First-principles data

[optB88-vdW] VNO (I41md): energy of formation = -1.76 eV per atom
[r2SCAN-L] Cu4IrTi (F-43m): energy of formation = -0.17 eV per atom